First-principles data

[r2SCAN+rVV10] 2H-MoSe2 (P63/mmc): ∂P_a/∂T at constant strain at room temperature = 1.7 MPa/K, thermal pressure coefficient along the b axis at room temperature = 1.7 MPa/K, thermal pressure coefficient along the c axis at room temperature = 0.47 MPa/K